Be–Zn pair (neutral atoms, isolated), lowest electronic state found, relative to the separated-atom limit
functional: scalar-relativistic MP2
remark: not checked against measurements
interaction energy (1.4 Å apart): 6.374 eV
interaction energy (1.5 Å apart): 4.635 eV
interaction energy (1.6 Å apart): 3.434 eV
interaction energy (1.8 Å apart): 1.986 eV
interaction energy (2 Å apart): 1.103 eV
interaction energy (2.4 Å apart): 0.139 eV

Y–Rh pair (neutral atoms, isolated), lowest electronic state found, relative to the separated-atom limit
functional: scalar-relativistic CCSD(T)
remark: not checked against measurements; less sure, as one determinant describes the pair poorly
interaction energy (0.6 Å apart): 1440.7 eV
interaction energy (1.4 Å apart): 20.91 eV
interaction energy (1.5 Å apart): 10.15 eV
interaction energy (1.6 Å apart): 3.501 eV